First-principles data

At the binary-encounter-Bethe (BEB) theory on G0W0 levels//ωB97X-D3(BJ) level, gaseous InCl(NH2) (name: amidochloroindium) (remark: not checked against measurements) shows an incident electron energy at maximum ionization cross section of 72 eV.
At the binary-encounter-Bethe (BEB) theory on G0W0 levels//ωB97X-D3(BJ) level, gaseous SiH3(CH2tBu) (name: (neopentyl)silane) (remark: not checked against measurements) shows an incident electron energy at maximum ionization cross section of 70 eV.
At the binary-encounter-Bethe (BEB) theory on G0W0 levels//ωB97X-D3(BJ) level, gaseous C6F6 (name: hexafluorobenzene) (remark: not checked against measurements) shows an incident electron energy at maximum ionization cross section of 105 eV.
According to binary-encounter-Bethe (BEB) theory on Hartree-Fock orbitals with an ωB97M-V threshold, gaseous TeMe(NHtBu) (name: (tert-butylamido)(methyl)tellurium) (remark: not checked against measurements) has an incident electron energy at maximum ionization cross section of 69 eV.
According to binary-encounter-Bethe (BEB) theory on G0W0 levels//ωB97X-D3(BJ), gaseous SiF4(PMe3) (name: tetrafluoro(trimethylphosphine)silicon) (remark: not checked against measurements) has an incident electron energy at maximum ionization cross section of 90 eV.
According to binary-encounter-Bethe (BEB) theory on G0W0 levels//ωB97X-D3(BJ), gaseous InH2(OSiMe3) (name: dihydrido(trimethylsiloxo)indium) (remark: not checked against measurements) has an incident electron energy at maximum ionization cross section of 74 eV.
At the binary-encounter-Bethe (BEB) theory on G0W0 levels//ωB97X-D3(BJ) level, gaseous Si(SiH3)F3 (name: trifluoro(silyl)silane) (remark: not checked against measurements) shows an incident electron energy at maximum ionization cross section of 88 eV.